Simulation summary

[DFT (LDA)] InGa₇Te₂Se₆ (P3m1, no. 156), neutral interstitial In, 48-atom cell, from the pure elements (remark: doubtful: it includes the strain energy of another functional's geometry): energy of formation = 0.97 eV
[r2SCAN+D3(BJ)] H₃CuZnO₃Cl (P2₁/m, no. 11), neutral vacant O site (site 1 of 2), 36-atom cell, from the pure elements: energy of formation = 3.21 eV
[DFT-PBEsol] Cu₂FeSiSe₄ (Fmm2, no. 42), neutral Cu-on-Fe antisite, 32-atom cell, from the pure elements: energy of formation = -0.51 eV
[MS-PBEl] YHfCo₄ (F4̄3m, no. 216), neutral Co-on-Hf antisite, 24-atom cell, from the pure elements (remark: doubtful: it includes the strain energy of another functional's geometry): energy of formation = 1.01 eV
[DFT (r2SCAN)] Sc₃RuRh₂Ga₃ (P6̄2m, no. 189), neutral vacant Ga site, 27-atom cell, from the pure elements: energy of formation = 2.35 eV
[DFT (r2SCAN)] RbLiSiF6 (P312), neutral F interstitial, 27-atom cell, from the pure elements: energy of formation = 0.64 eV
[r2SCAN+D3(BJ)] InGa₇TeSe₇ (P1, no. 1), neutral vacant Se site (site 5 of 7), 32-atom cell, from the pure elements (remark: doubtful: it includes the strain energy of another functional's geometry): energy of formation = 3.51 eV
[SevenNet-0 (machine-learned potential)] MoSn₂ (I4/mcm, no. 140), neutral H interstitial, 24-atom cell, Mo-rich: energy of formation = 0.72 eV
[DFT (r2SCAN)] Y₃Ag₂Al (P3̄m1, no. 164), neutral Y-on-Al antisite, 36-atom cell, from the pure elements: energy of formation = 2.49 eV
[MACE-MPA-0 (machine-learned potential)] Ba₂PdAu₃Zn₄ (P4̄m2, no. 115), neutral vacant Au site (5-fold site), 30-atom cell, from the pure elements: energy of formation = 1.51 eV
[rev-vdW-DF2] HfZrSe₃Te (P3̄m1, no. 164), neutral vacant Hf site, 36-atom cell, from the pure elements (remark: doubtful: it includes the strain energy of another functional's geometry): energy of formation = 6.98 eV
[DFT (r2SCAN)] InAlO₃ (R3, no. 146), neutral vacant In site (3-fold site), 40-atom cell, from the pure elements: energy of formation = 7.40 eV
[MACE-MPA-0 (machine-learned potential)] In₃Ga₄AlSb₈ (Cm, no. 8), neutral vacant Ga site (site 4 of 4), 48-atom cell, from the pure elements: energy of formation = 1.56 eV
[PET-OMat-S (machine-learned potential)] La₅Y₃Sb₈ (R3̄m, no. 166), neutral Y-on-La antisite (site 1 of 3), 32-atom cell, from the pure elements: energy of formation = 0.12 eV
[DFT (r2SCAN)] Ag₄CuIn (Cm, no. 8), neutral H interstitial, 36-atom cell, from the pure elements: energy of formation = 0.40 eV
[r2SCAN+SOC] Au₇Al₃ (P6₃mc, no. 186), neutral Al-on-Au antisite (12-fold site), 40-atom cell, Al-rich (remark: doubtful: it includes the strain energy of another functional's geometry): energy of formation = -0.21 eV